DFT results

Within r²SCAN+rVV10//rev-vdW-DF2, SiF3CH3 adsorbed on Si-terminated NiSi2(111) (remark: the same calculation in rev-vdW-DF2 missed its lab check) is found to have a chemisorption or physisorption energy (negative if bound) of -0.30 eV and a formation energy relative to CH4(g), SiH4(g), HF(g) and H2(g) of -4.42 eV.

Within GGA-PBEsol, wurtzite-structure Al0.75Sc0.25N with 25% of its cation sites occupied by Ga (stress-free, one quasi-random Al24Sc12Ga12N48 cell, lowest unconstrained path found for polarization reversal in 48 formula units) (remark: not checked against measurements) is found to have a polarization reversal barrier of 78.8 meV per formula unit.

Within r²SCAN+rVV10//rev-vdW-DF2, the loss of one H atom from adsorbed CCHCHCHC(C)CHC to the Ru(0001) surface, leaving CCHC(C)CHCHCC* and H*, at an oxygen precoverage of 3.9 atoms per nm² (1.02 nm² cell) (remark: the same calculation in rev-vdW-DF2 missed its lab check on clean surfaces' barriers) is found to have an activation barrier relative to the adsorbed reactant of 1.74 eV and a ΔE_TS relative to the clean surface (gas-phase reference for both) of 1.40 eV.

Within PBEsol ΔSCF on r²SCAN+rVV10 geometries, a Ta atom (in CH3Cl3Ta; bonded to C and 3 Cl, and to 2 O of the surface) of the adsorbed product of the step O-TaCl4* + AlMe3 → O-TaMeCl3* + AlMe2Cl (earlier: TaCl5 binds at O-H and loses Cl as HCl) on hydroxylated α-cristobalite SiO2(101) (single silanols, 4.9 OH/nm²) (coverage 0.61 per nm²) (remark: its lab check passed, but had no case like this; its calibration, in a metal, may not carry over; the product may have lower forms; less sure for a transition metal in a compound) is found to have a Ta 4f7/2 core-electron binding energy (CEBE) from the adsorbate-free substrate's vacuum level on a scale anchored to one measured line of 32.22 eV.

The reaction Si2H6(g) → SiH3* + SiH3* (dissociative adsorption) at two neighbouring atoms of a step's edge (bare Si and bare Si) on otherwise H-covered Si(001)-2×1 with unrebonded SB steps (4.73 nm² cell) was studied in RPBE//r²SCAN+rVV10 (remark: r2SCAN+rVV10 missed its lab check on barriers; a spin crossing wasn't calculated; its electronic state is in doubt), where its activation energy with respect to the adsorbed reactant equals 0.80 eV, its transition-state energy relative to the separated reactants equals 1.25 eV, its activation energy of the reverse reaction equals 2.69 eV and its overall reaction barrier, maximum energy rise from any state to a subsequent state equals 1.25 eV.

An O atom (bonded to 3 In and 1 Zn; 2.93 Å from the defect) at an O vacancy holding one H (charge +1; as H on metal; the missing O was bonded to 2 In and 1 Ga; nearest metals Ga at 1.8 Å, In at 2.3 Å, In at 2.7 Å, Zn at 3.2 Å and In at 3.5 Å) in amorphous InGaZnO4 of low density (4.75 g/cm³) was studied in r²SCAN (remark: such values missed their lab check; a learned potential made the glass), where its C_Q(¹⁷O) equals 2.24 MHz and its η (EFG) equals 0.73.

Within GGA-PBEsol, fluorine substituting for oxygen (F_{O}) in monoclinic HfO2 (threefold O site, charge -1) (remark: sensitive to a small gap between the defect's levels) is found to have an on-site IFC of F (softest axis) of 3.3 eV/Å², a F self-force constant in the principal direction of intermediate stiffness of 8.4 eV/Å² and an on-site force constant of F along the stiffest direction of 14.5 eV/Å².

Trimethylgallium adsorbed on a full inhibitor layer of aniline (bound by aniline + OH* → C6H6N* + H2O; 4.5 per nm²) on amorphous Al2O3 with 7.2 OH per nm² (1.11 nm² cell) was studied in transition-state theory on HSE06-D3(BJ)//r²SCAN+rVV10 (remark: not checked against measurements; one patch of a glass that a learned potential made; the slab has a lower form; with estimated vibrations), where its log10 of the molecular desorption rate constant in s⁻¹ at 150 °C equals 12.2 and its log10 of the molecular desorption rate constant in s⁻¹ at 250 °C equals 12.9.

Al segregated to the Σ3 (112)[1-10] coherent twin STGB in body-centred cubic Mo (substituting for Mo, 8.22 solute atoms per nm²) was studied in r²SCAN + Landauer transport (remark: this method missed its lab check on pure metals' clean boundaries; the solute hardly binds there; the solute's site lies off the boundary plane; may not be converged), where its increase in resistance-area product over the clean boundary equals 0.443 fΩ m², its areal resistance equals 1.10 fΩ m², its R̄ equals 57.0 % and its Landauer conductance divided by cross-sectional area equals 0.5161 ×10¹⁵ S/m².

The etch step NF3(g) → F (on 3 Cu) + NF2 (on 1 Cu) (NF3 breaking its N-F bond) on bare copper (111) facet (0.88 nm² cell) was studied in r²SCAN+rVV10 (remark: a structure isn't fully relaxed), where its Bader atomic charge of the reacting copper atom in the transition-state structure equals 0.10 e, its Bader atomic charge of the reacting nitrogen atom in the transition-state structure equals 0.68 e and its Bader atomic charge of the reacting fluorine atom in the transition-state structure equals -0.40 e.

P-toluidine adsorbed on a-Si3N4 with 4.3 NH2/nm² and 4.3 NH/nm² (1.16 nm² cell, gas at 10 Pa) was studied in transition-state theory on HSE06-D3(BJ)//r²SCAN+rVV10 (remark: not checked against measurements; one patch of a glass that a learned potential made; the slab has a lower form), where its lg θ_eq for molecular adsorption at 250 °C, with no reactions considered equals -5.1.

Zn-site-doped ZnO (P63mc, [Mo]/([Mo]+[Zn]) = 6.25%, N_Mo = 2.6×10²¹ cm⁻³) (periodic array of neutral dopants, at the undoped r2SCAN lattice, no spin-orbit coupling) was studied in r²SCAN (remark: the same calculation in HSE06 missed its lab check), where its calculated change in E_g with doping (host-like valence edge to host-like conduction edge) equals -0.020 eV.

Within r²SCAN+rVV10, Pca2₁ Hf0.5Zr0.5O2 with 6.25% Ti on the cation sites ((001) film at -1% biaxial strain, one quasi-random Hf15Zr15Ti2O64 cell) is found to have an ECN(Ti) of 6.2, a mean bond length of titanium atoms of 2.022 Å, an ECN(Hf) of 6.8, a mean bond length of hafnium atoms of 2.123 Å, an ECN(Zr) of 6.8 and a mean bond length of zirconium atoms of 2.135 Å.